Computed values

| crystal | space group | case | theory | result | experimental value |
|---|---|---|---|---|---|
| B₃AlP₃As | Pmm2 | - | HSE06 | computed lowest direct bandgap 0.816 eV | - |
| α-CO | P213 | - | DD-RSH-CAM | computed lowest direct bandgap 13.00 eV; median optical excitation energy 18.67 eV | - |
| Pb₅SnS₅Te | P3m1 | - | HSE03 | computed lowest direct bandgap 0.757 eV | - |
| Sr₃GeO₅ | P-43m | - | HSE06 | computed lowest direct bandgap 3.857 eV | - |
| Ca3V2O8 | C2/m | -2.25% uniaxial strain along [010] | vdW-DF | computed lowest direct bandgap 3.651 eV | unstrained Ca3V2O8 (R3c): optical gap = 3.5 eV (fundamental absorption boundary, optical absorption) |
| LaH₂Br | R-3m | - | revM06 | computed lowest direct bandgap 5.436 eV | - |
| chalcopyrite ZnGeAs2 | I-42d | +2.4% uniaxial strain along [100], other dimensions held | TM | computed lowest direct bandgap 0.274 eV | unstrained ZnGeAs2 (chalcopyrite, I-42d): band gap = 1.15 eV (at Γ) |
| Cs₄RbAuO₂S | P4/mmm | - | RS-DDH | computed lowest direct bandgap 3.375 eV | - |